First-principles data

* Sr₂TiRuO₆ (#123), substitutional nitrogen on the oxygen site (next to 2 Ru), 8.33% N substitution: PBEsol lattice constant a 5.546 Å, lattice constant c 3.849 Å, mean distance from the doped site to its 2 nearest neighbours 1.769 Å, change in volume per atom 0.278 %
* K5NaSb2O8 (P2), N substituting for O (site 2 of 4), 6.25% N: PBEsol lattice constant a 5.674 Å, lattice constant b 7.449 Å, lattice constant c 6.334 Å, mean distance from the doped site to its 2 nearest neighbours 2.192 Å, change in volume per atom 1.088 %
* PbSn2O3 (P21/m), Bi substituting for Sn (site 2 of 2), 1 in 8: PBE+D3(BJ) lattice constant a 4.745 Å, lattice constant b 3.905 Å, lattice constant c 11.70 Å, mean distance from the doped site to its 4 nearest neighbours 2.265 Å, change in volume per atom -2.022 %
* WMoS3Se (R3m), As substituting for Se, under -1.5% of biaxial strain in the (0001) plane (on the ordered crystal's own axes), 1 in 4: rev-vdW-DF2 lattice constant a 3.157 Å, lattice constant c 37.70 Å, mean distance from the doped site to its 3 nearest neighbours 2.574 Å, change in volume per atom -0.292 %
* WVS3Se (P3m1), Cl substituting for Se, 25% Cl: PBE+D3(BJ) lattice constant a 3.164 Å, lattice constant c 12.09 Å, mean distance from the doped site to its 3 nearest neighbours 2.418 Å, change in volume per atom -0.947 %
* Be₂Cu (#227): PBE lattice constant a 6.005 Å; vs measured: a = 5.95 Å (Cu2Mg type (C15))
* GeSi₃ (#156): PBEsol lattice constant a 3.871 Å, lattice constant c 6.393 Å, density 3.140 g/cm³, mean distance to the nearest neighbour 2.371 Å, shortest distance between two atoms other than H 2.365 Å
* ZrO2 (P42/nmc), Sb substituting for Zr, 1 in 8: PBE lattice constant a 3.635 Å, lattice constant c 5.316 Å, mean distance from the doped site to its 4 nearest neighbours 2.111 Å, change in volume per atom 1.480 %